Simulation summary

DFT (r2SCAN) predicts that a freestanding 1.24-nm-diameter nanowire oriented along the [111] direction of Nb in Im-3m (19 atoms per unit cell) (remark: this method missed its lab check on elements' work functions; magnetic here, unlike the bulk, perhaps spuriously) has a work function Φ of 4.10 eV.